Simulation summary

## La-Pt-Ag compound La4Pt3Ag [#25], Mg_Ag, sublattice concentration 1/4
DFT-HSE06 results
substitution energy: 0.6 eV

## Nb-Rh compound NbRh [#51], In_Rh (site 1 of 2), sublattice concentration 1/12
MACE-MPA-0 (machine-learned potential) results
substitution energy: 1.4 eV

## Zr3CoNiSi3 (zirconium cobalt nickel silicide) [#38], Au_Ni, sublattice concentration 1/6
DFT-PBEsol results
substitution energy: 0.9 eV

## Si3GeSn2 [#156], Pb_Si (site 5 of 6), sublattice concentration 1/18
MACE-MPA-0 (machine-learned potential) results
substitution energy: 0.7 eV

## rhombohedral barium bismuth oxide, Ta_Ba, sublattice concentration 1/8
GAM results
remark: doubtful: it includes the strain energy of another functional's geometry
substitution energy: -1.4 eV

## Hf3Si2 (hafnium silicide) [#127], Mg_Hf (4-fold site), sublattice concentration 1/24
MS0 results
remark: doubtful: it includes the strain energy of another functional's geometry
substitution energy: 1.1 eV

## Rh-Ni-Al compound Rh3NiAl4 [#123], Co_Rh (14-fold site), sublattice concentration 1/12
r2SCAN+rVV10 results
substitution energy: 1.4 eV

## YCuSi (yttrium copper silicide) [#129], In_Si, sublattice concentration 1/8
DFT (LDA) results
remark: doubtful: it includes the strain energy of another functional's geometry
substitution energy: 1.0 eV